First-principles data

Compound	Space group	Functional	Average DOS within approximately ±0.4 eV of the Fermi level [states/eV per atom]
Si9C7	P3m1	TM	0.199